B3LYP-D4/C-PCM with no outer waters run on [Hf(C₆H₄O₂)₂(H₂O)₃] in aqueous solution, distorted pentagonal bipyramidal, singlet, ligand bound by 4 phenolic O; ligand, in any protonation state: catecholate finished: shortest bond length from Hf to the ligand's phenolic O = 2.058 Å, longest bond length from Hf to the ligand's phenolic O = 2.160 Å, shortest Hf–Ow bond distance = 2.270 angstrom, longest Hf–water bond distance = 2.291 angstrom